{"formula": "the reaction Si3H8* → SiH3SiHSiH3* + H* on Si-terminated NbSi2(10-12) precovered with 9.1 Cl per nm²", "case": "1.53 nm² cell", "xc": "r2SCAN+rVV10//rev-vdW-DF2", "remark": "not checked against measurements; the surface itself rearranges; an adsorbed state may be short-lived; it may split as it lands; the layer rearranges into a lower form than its reference; the layer rearranges into a higher form than its reference, and a lower one may exist; the layer has a lower arrangement that the search missed; the search may have missed a lower arrangement of the layer; may include a further rebuilding of the surface", "ΔE_r (each adsorbed species calculated separately) [eV]": 0.19}
{"formula": "amorphous In-Ga-Zn oxide (In:Ga:Zn = 1:4:1)", "case": "O atom (bonded to 1 In and 2 Ga; 2.71 Å from the defect) at an O vacancy holding one H (charge -1; as H on metal; the missing O was bonded to 3 Ga; nearest metals Ga at 1.6 Å, Ga at 1.7 Å, Ga at 2.1 Å, Ga at 3.4 Å and Ga at 3.5 Å)", "xc": "HSE06 on r2SCAN geometries", "remark": "such values missed their lab check; a learned potential made the glass; metals trap two of the electrons, and in HSE06 such forms are almost never as stable as charge +1", "NQCC C_Q for ¹⁷O [MHz]": 3.80}
{"formula": "HBr-treated TiO₂ anatase (001) (bare before treatment, 5.5 HBr/nm² adsorbed)", "case": "reaction HBr(g) → HBr(surface, split or whole), 1.28 nm² cell", "xc": "rev-vdW-DF2//r2SCAN+rVV10", "remark": "not checked against measurements; a rebuilt layer, which a real surface needn't reach; the starting surface has a lower form", "mean ΔE_rxn from zero up to this coverage [eV]": -1.33, "average reaction energy from 3.1 per nm² to this coverage [eV]": -0.82}
{"formula": "α-cristobalite SiO₂(101) surface with 4.9 single silanol groups/nm²", "case": "reaction Al-O-H* + GaMe3 → Al-O-GaMe2* + CH4 (next cycle's ligand exchange; following O-H* + AlMe3 → O-AlMe2* + CH4 and then O-AlMe2* + H2O → O-AlMe(OH)* + CH4 and then O-AlMe(OH)* + H2O → O-Al(OH)2* + CH4; the grafted Al is bonded to one O and one OH of the surface), 1.63 nm² cell", "xc": "RPBE//r2SCAN+rVV10", "remark": "r2SCAN+rVV10 missed its lab check on barriers; the reference surface relaxed to a lower form; the starting fragment isn't quite the equation's", "E_act (adsorbed reactants → TS) [eV]": 0.31, "TS energy relative to isolated reactants [eV]": 0.10, "activation barrier for the reverse reaction, starting from the adsorbed products [eV]": 1.55}
{"formula": "amorphous In-Ga-Zn oxide (In:Ga:Zn = 1:2:1)", "case": "O atom (bonded to 1 In and 2 Ga; 3.59 Å from the defect) at an O vacancy (charge +2; the missing O was bonded to 1 In, 1 Ga and 1 Zn; nearest metals Zn at 2.4 Å, Ga at 2.8 Å, In at 2.9 Å, Ga at 3.1 Å and Ga at 3.2 Å)", "xc": "r²SCAN", "remark": "such values missed their lab check; a learned potential made the glass; the sign means little, as η is near 1", "NQCC C_Q for ¹⁷O [MHz]": -3.82, "asymmetry parameter of the nuclear quadrupole interaction": 0.91}
{"formula": "reaction MoO2(acac)2(g) + 3 H2O(g) → Mo(s) + 7/2 C2H4(g) + 3 HCHO(g) + 3 O2(g)", "case": "acac: acetylacetonate", "xc": "r2SCAN+rVV10//rev-vdW-DF2", "remark": "this method missed its lab check, putting depositions too far uphill", "electronic energy of reaction [eV]": 20.12, "reaction free energy ΔG(T = 200 °C, p_i = 1 bar for each gas) [eV]": 15.30, "reaction free energy ΔG(T = 300 °C, p_i = 1 bar for each gas) [eV]": 14.43, "reaction free energy ΔG(T = 400 °C, p_i = 1 bar for each gas) [eV]": 13.57}
{"formula": "amorphous In-Ga-O with In:Ga = 1:1", "case": "O atom (bonded to 2 In and 1 Ga; to 2 In and 2 Ga without the defect; 2.75 Å from the defect) at an O vacancy holding one H (charge +1; as H on metal; the missing O was bonded to 3 In and 1 Ga; nearest metals In at 2.0 Å, In at 2.1 Å, Ga at 2.4 Å, In at 2.6 Å and In at 3.8 Å)", "xc": "LAK on r2SCAN geometries", "remark": "such values missed their lab check; a learned potential made the glass", "NQCC C_Q for ¹⁷O [MHz]": 5.32}
{"formula": "bare Ir(111)", "case": "ordered monolayer of the carboxylic acid C13H10O2 (R-COOH → RCOO* + ½ H2, R = biphenyl-4-yl), 4.49 molecules per nm², 2 per cell", "xc": "r2SCAN+rVV10 on rev-vdW-DF2 geometries", "remark": "not checked against measurements; a thicker slab probably binds a little more strongly", "SAM formation energy per molecule vs the unfunctionalized surface and gas-phase precursor (negative if exothermic) [eV]": -1.63}
{"formula": "anosovite-type tritantalum pentanitride", "case": "Ir incorporated on the Ta sublattice, on the 8f site with 6 N neighbours at a mean 2.09 Å", "xc": "DD-RSH-CAM", "remark": "spin-orbit coupling matters here, and is left out; less sure for a partly filled d or f shell; a charge may not be stable", "trap level E_t − E_v (+4/+5) [eV]": 0.54, "trap depth E_c − E_t (+4/+5) [eV]": 1.77, "trap level E_t − E_v (+3/+4) [eV]": 0.72, "trap depth E_c − E_t (+3/+4) [eV]": 1.59, "trap level E_t − E_v (+2/+3) [eV]": 0.85, "trap depth E_c − E_t (+2/+3) [eV]": 1.46}
{"formula": "HfO2", "sg": "Pca21", "case": "La on Hf's site next to Ta on Hf's site, charge -3, spin 1/2, about C1 symmetry, nucleus: Ta with 6 O at 2.00 to 2.39 Å and 1 Hf at 2.93 Å, part of the defect and with the most spin", "xc": "HSE", "remark": "transition-metal guests' couplings missed their lab check; much of the isotropic part may be the PAW potential's error; the PAW potential made test molecules' isotropic parts too large; the electron may be partly the host's own; the orbital term is left out, and may be large; the isotropic part lacks core polarization; in a test radical the isotropic part was over 25% off the all-electron value", "smallest-magnitude principal value of the ¹⁸¹Ta hyperfine coupling tensor [MHz]": -116, "¹⁸¹Ta principal hyperfine constant of second-largest magnitude [MHz]": -224, "¹⁸¹Ta A-tensor principal component with the largest absolute value [MHz]": -275}
{"formula": "HCOOH(a) → HCOO(a) + H(a) on Ru(0001) precovered with 1.3 hexafluoroacetylacetonato ligands/nm²", "case": "1.59 nm² cell, hfac: hexafluoroacetylacetonate", "xc": "harmonic transition-state theory on r2SCAN+rVV10//rev-vdW-DF2", "remark": "the same calculation in rev-vdW-DF2 missed its lab check on clean surfaces' barriers; any barrier to entering the layer is left out", "log10(reaction probability per collision from the gas) at 300 °C, site blocking by the layer ignored": 0.0}
{"formula": "cubic ruthenium monosilicide", "sg": "Pm3̄m", "case": "Cu interstitial migration", "xc": "optB86b-vdW on r2SCAN geometries", "remark": "not checked against measurements", "barrier to long-range 3D migration [eV]": 0.66, "dissolution energy of Cu at the rate-limiting saddle point (reference: bulk copper) [eV]": 6.57}
{"formula": "cubic ordered In₀.₂₅Al₀.₇₅As", "sg": "P4̄3m", "case": "vanadium incorporated on the Al sublattice, an ordered alloy", "xc": "HSE", "remark": "this method missed its lab check on levels", "emission linewidth at 300 K for hole capture by the -1 charge state [eV]": 0.23}
{"formula": "MgZnO2", "sg": "Pmc21", "case": "interstitial B, an ordered alloy", "xc": "r²SCAN", "closest boron–oxygen distance, charge state +3 [Å]": 1.39, "closest boron–oxygen distance, charge state +1 [Å]": 1.36}
{"formula": "extra O atom at an interstitial site near the amorphous HfO₂/amorphous InGaZn₄O₇ interface", "case": "0.1 Å into the amorphous HfO2 from interface 2, bonded to 1 O at charge +2, bonded to 2 Hf + 1 In at charge -2, Fermi level at the VBM of amorphous InGaZn4O7, against O2 molecules", "xc": "HISS", "remark": "one site in one model; the defect moves or rebonds away from this site; not converged with the cell's size; not checked against measurements", "formation energy, charge state -2 [eV]": 5.15}
{"formula": "rock salt magnesium monoxide", "case": "complex of F incorporated on the O sublattice and Sc incorporated on the Mg sublattice, charge +1, spin 1/2, about C2v symmetry, nucleus: Mg with 6 O at 2.10 to 2.13 Å, 2.97 Å from the atom with the most spin, mean of 2 alike", "xc": "r2SCAN on HSE06 geometries", "remark": "the isotropic part lacks core polarization", "A_iso(²⁵Mg) [MHz]": 0.41, "b(²⁵Mg) = (A∥ − a)/2 [MHz]": -0.20}
{"formula": "O dangling bond (backed by one Si) with F in place of the O near the interface of SiO2 on Si0.5Ge0.5(001) strained to Si", "case": "5.5 Å into the amorphous SiO2 from interface 1", "xc": "r²SCAN", "remark": "one site in one model; not checked against measurements", "passivation energy with atoms taken from or released to F₂ and O₂ molecules, E_F at mid-gap of Si₀.₅Ge₀.₅ (negative exothermic) [eV]": -2.64}
{"formula": "2H-MoSe2", "sg": "P63/mmc", "case": "Sr on Mo's site", "xc": "r2SCAN+rVV10 with HSE06 band edges", "remark": "a further charge may be stable", "highest thermodynamically stable charge state [e]": 0.00, "lowest thermodynamically stable charge state [e]": -2}
{"formula": "(010)-oriented monoclinic HfO₂ between two (001)-oriented TiN electrodes", "case": "N atom (bonded to 4 Ti at 2.05 to 2.10 Å and 1 La at 2.52 Å; bonded to the added La; in the electrode's outer plane) at La on Ti's site (1.0 Å outside the electrode's outer plane) in a stack", "xc": "r2SCAN ΔSCF", "remark": "atoms' shifts narrowly missed their lab check; one small model of the interface; the stack has a lower, rebuilt form; includes a wider rearrangement of the stack", "N 1s core-level shift relative to the same atom in the defect-free structure [eV]": -0.43}
{"formula": "alpha-gallium mononitride", "case": "complex of Mg incorporated on the Ga sublattice and Mn incorporated on the Ga sublattice, charge -1, spin 2, about Cs symmetry, nucleus: Ga with 4 N at 1.95 to 1.96 Å, 3.17 Å from the atom with the most spin, mean of 2 alike", "xc": "DD-PBE0 on HSE06 geometries", "remark": "the isotropic part lacks core polarization", "isotropic hf interaction constant a of ⁶⁹Ga [MHz]": 9.39, "dipolar hyperfine coupling T(⁶⁹Ga) (A∥ = A_iso + 2T) [MHz]": 0.67}
{"formula": "moly disulfide", "case": "Mo recoil, 2H polytype, bonded to 6 S, 150-atom cell at 0 K, at r2SCAN+rVV10's lattice, kicked along [-1 0.73 0.27 -0.02], 55° from pointing at a bonded neighbour, on a line that passes 0.8 Å from the Mo atom 3.1 Å ahead, one trajectory after a recoil of 42.8 eV", "xc": "r2SCAN molecular dynamics", "potential energy relative to the perfect crystal at 6.13 fs [eV]": 3.53, "potential energy relative to the perfect crystal at 10 fs [eV]": 7.46, "potential energy relative to the perfect crystal at 14.1 fs [eV]": 10.75, "potential energy relative to the perfect crystal at 20.09 fs [eV]": 16.54, "potential energy relative to the perfect crystal at 29.91 fs [eV]": 19.86, "potential energy relative to the perfect crystal at 46.35 fs [eV]": 22.01}
{"formula": "amorphous In-Ga-O with In:Ga = 2:1", "case": "In atom (with a share of the trapped electrons; neighbours O at 2.07, 2.19, 2.25, 2.29 and 2.43 Å; nearest metal In at 2.86 Å; 2.15 Å from the defect) at an O vacancy holding one H (charge -1; as H on metal; the missing O was bonded to 3 In and 1 Ga; nearest metals In at 1.9 Å, Ga at 2.1 Å, In at 2.1 Å, In at 2.6 Å and In at 3.3 Å)", "xc": "HSE06 on r2SCAN geometries", "remark": "such values missed their lab check, which had only other elements; a learned potential made the glass; the structure isn't a minimum in HSE06; it may ionize in a larger cell; metals trap two of the electrons, and in HSE06 such forms are almost never as stable as charge +1", "C_Q(¹¹⁵In) [MHz]": -243, "asymmetry parameter of the nuclear quadrupole interaction": 0.73}
{"formula": "reaction Ru(dmbd)(CO)3* → Ru(CO)3* + dmbd* on Al-terminated RuAl(100) precovered with 14.9 Al per nm²", "case": "1.61 nm² cell, dmbd: 2,3-dimethylbutadiene", "xc": "rev-vdW-DF2", "remark": "this method missed its lab check on clean surfaces' barriers; the barrier may be far too high, as the path may not begin at the reactant's lowest pose; the layer is metastable; only an estimate, as no saddle converged; further bonds break past the saddle", "saddle-point energy with respect to the gaseous reactant [eV]": -0.74}
{"formula": "elementary step Mo(HCl)(NH)* → Mo(NH)* + HCl* on the Mo/N termination of β-Mo₂N(001)", "xc": "r2SCAN+rVV10//rev-vdW-DF2", "remark": "the same calculation in rev-vdW-DF2 missed its lab check", "activation energy from the adsorbed reactant [eV]": 0.38}